Calculated properties

When the reaction AlH2(EtCp)* → AlH(EtCp)* + H* on Al/Ru-terminated RuAl(110) is calculated with r2SCAN+rVV10//rev-vdW-DF2 (remark: the same calculation in rev-vdW-DF2 missed its lab check; the slab's lower magnetic state isn't used; the top lies below the separated reactants or products), the transition-state energy referenced to the vapour-phase reactant is -4.89 eV. When CuCl* → Cu* + Cl* on θ-CuAl2(001) (Al-terminated) with 5.5 Cu/nm² preadsorbed (supercell area of 1.46 nm²) is calculated with rev-vdW-DF2 (remark: this method missed its lab check on clean surfaces' barriers; the layer has a lower arrangement that the search missed; the surface itself rearranges; the layer rearranges into a lower form than its reference; a lower path, on which other bonds change too, may exist), the transition-state energy referenced to the vapour-phase reactant is -3.41 eV.